First-principles data

Q: What does r2SCAN ΔSCF on r2SCAN+rVV10 geometries give for a surface Ru atom (bonded to H, 6 Al and 4 Ru, and to 2 C and Pt of the adsorbate; 0.5 Å above the adsorbate-free surface's top heavy atom) beside intact adsorbed Pt(MeCp)Me3 on pristine RuAl (110) facet (coverage 1.00 per nm²) (remark: its lab check passed, but had no case like this; partly dissociated, with a bond stretched by over 18%; at best metastable, as a reacted form is lower)?
A: The ΔBE(Ru 3d5/2) vs. the substrate peak is 0.72 eV, the Ru 3d5/2 XPS shift due to initial-state effects, measured from the substrate's own peak is 0.77 eV and the ΔBE_final(Ru 3d5/2) vs. substrate peak is -0.05 eV.